{"compound": "RbK3Au2P2", "space_group": "Pm", "system": "neutral Au-on-Rb antisite, 32-atom cell, from the pure elements", "method": "r²SCAN+D3(BJ)", "ΔE_f [eV]": 0.85}
{"compound": "orthorhombic V3C", "space_group": "Cmcm", "system": "substitutional O on the C site (O_C), 1 out of 6", "method": "GGA-PBEsol", "density of electronic states g(E) within roughly 0.4 eV on either side of the Fermi level [states/eV per atom]": 0.600}
{"compound": "phi-AgIn2", "space_group": "I4/mcm", "method": "r²SCAN", "remark": "doubtful", "density of electronic states g(E) within roughly 0.4 eV on either side of the Fermi level [states/eV per atom]": 0.346}
{"compound": "In2Sb2Se3Te3", "space_group": "C2/m", "system": "sheet, 2 layers", "method": "r²SCAN+D3(BJ)", "valence band maximum below the vacuum level [eV]": 5.41}
{"compound": "cubic CdPo", "space_group": "F-43m", "system": "(110) surface plane, 11.8 Å thin film", "method": "GGA-PBEsol", "CBM depth below vacuum [eV]": 4.25}
{"compound": "tetragonal CaAu6Ge2", "space_group": "P4/mmm", "system": "neutral Au vacancy (V_Au) (12-fold site), 36-atom host supercell", "method": "r²SCAN", "density of electronic states g(E) within roughly 0.4 eV on either side of the Fermi level [states/eV per atom]": 0.288}
{"compound": "monoclinic Fe4Co5Ni7", "space_group": "P2/m", "method": "r²SCAN", "density of electronic states g(E) within roughly 0.4 eV on either side of the Fermi level [states/eV per atom]": 0.640, "spin polarisation near the Fermi level [%]": -59.11, "highest spin moment of any atom [μ_B]": 3.077}
{"compound": "triclinic Ge3Bi2Te6", "space_group": "P1", "system": "substitutional Al on the Ge site (Al_Ge) (site 3 of 3), 1 out of 9", "method": "rVV10", "a-axis lattice constant [Å]": 4.331, "lattice parameter b [Å]": 4.331, "c [Å]": 21.94, "average distance from the dopant site to its 3 nearest neighbors [Å]": 2.852, "change in cell volume per atom [%]": -0.719}
{"compound": "trigonal Hf3Zr5N8", "space_group": "P3m1", "system": "substitutional Ta on the Zr site (Ta_Zr) (site 2 of 5), doped with 20% tantalum", "method": "HSE", "density of electronic states g(E) within roughly 0.4 eV on either side of the Fermi level [states/eV per atom]": 0.200}
{"compound": "trigonal PtAg", "space_group": "P-3m1", "system": "(10-11) surface plane, 9.3 Å thin film", "method": "PET-OMAD-S (machine-learned potential)", "surface energy [J/m2]": 1.61}
{"compound": "Zr3NbGa2C2", "space_group": "P3m1", "system": "(11-20) surface, 6.5 Å film", "method": "PET-OMAD-S (machine-learned potential)", "surface energy [J/m2]": 2.06}
{"compound": "TiPt2Se3Te3", "space_group": "P3m1", "system": "Sb substituting for Te (site 1 of 3), 1 in 12", "method": "r²SCAN+D3(BJ)", "a-axis lattice constant [Å]": 3.846, "c [Å]": 16.51, "average distance from the dopant site to its 3 nearest neighbors [Å]": 2.677, "change in cell volume per atom [%]": -0.477}
{"compound": "hexagonal ScAl2N3", "space_group": "P-6m2", "system": "substitutional Co on the Al site (Co_Al) (site 1 of 3), 1 out of 12", "method": "BEEF-vdW", "net spin magnetic moment per cell [μ_B]": 2.001, "highest spin moment of any atom [μ_B]": 1.529}
{"compound": "monoclinic Ba3Sr2SnS6", "space_group": "C2", "method": "DFT-LDA", "computed bandgap [eV]": 1.98}
{"compound": "tetragonal LaYGa2", "space_group": "P4/mmm", "system": "(110) surface plane, 15.3 Å thin film", "method": "GGA-PBEsol", "computed bandgap [eV]": 0.00}
{"compound": "Co2FeSi", "space_group": "Fm-3m", "system": "Cd substituting for Fe, 1 in 8", "method": "SOGGA", "density of electronic states g(E) within roughly 0.4 eV on either side of the Fermi level [states/eV per atom]": 0.942, "spin polarisation near the Fermi level [%]": -59.23, "net spin magnetic moment per cell [μ_B]": 38.67, "highest spin moment of any atom [μ_B]": 2.767}
{"compound": "Co3PtCu3", "space_group": "R3m", "system": "(11-20) surface, 6.4 Å film", "method": "r²SCAN", "surface energy [J/m2]": 1.92}
{"compound": "LaRhNiP2", "space_group": "P4/nmm", "system": "(100) surface, 8.1 Å film", "method": "HISS", "computed bandgap [eV]": 0.00}
{"compound": "tetragonal GeSiC", "space_group": "I4_1md", "system": "(110) surface plane, 4.7 Å thin film", "method": "mBEEF", "valence band maximum below the vacuum level [eV]": 4.09}
{"compound": "cubic ZrTiMoPd", "space_group": "F-43m", "method": "r²SCAN", "a-axis lattice constant [Å]": 6.463}
{"compound": "tetragonal KNaCdSnS4", "space_group": "I-4", "method": "GGA-PBEsol", "computed bandgap [eV]": 1.91}
{"compound": "tetragonal Ti4Pd4Zn", "space_group": "I4/mmm", "system": "neutral Pd vacancy (V_Pd), 27-site supercell, all Δμ = 0 relative to the elemental phases", "method": "vdW-DF2", "remark": "doubtful: it includes the strain energy of another functional's geometry", "ΔE_f [eV]": 1.16}
{"compound": "TiCo2NiSi5", "space_group": "P3m1", "system": "Mn substituting for Ti, 1 in 4", "method": "DFT-LDA", "remark": "doubtful: it includes the strain energy of another functional's geometry", "ΔE_sub [eV]": 1.12}
{"compound": "rhombohedral PtTe", "space_group": "R-3m", "system": "substitutional Cl on the Te site (Cl_Te), 1 out of 14", "method": "rVV10", "ΔE_sub [eV]": 0.05}